Tl2Au2SnS4 [Ibam]
functional: HSEsol
computed lowest direct bandgap: 1.973 eV